Calculated properties

Task: estimate the r2SCAN result for Co7Fe in Im-3m, cubic.
Answer: B0 207 GPa

Task: estimate the r2SCAN result for Cr2GdGe2C in P4/mmm, tetragonal.
Answer: B0 139 GPa